formula, space group, case, method, remark, V/N [Å³ per atom]
FeBi2O6, "Pnnm, No. 58", at 20 GPa, DFT-PBEsol, doubtful, 11.4
Ta4TiFe, "C2/m, No. 12", -, DFT-PBEsol, -, 16.0
CuWO3F2, P21/m, at 16 GPa, PET-OMat-S (machine-learned potential), -, 11.5
Sc5PSe4, I4/m, at 8 GPa, DFT-r2SCAN, -, 18.7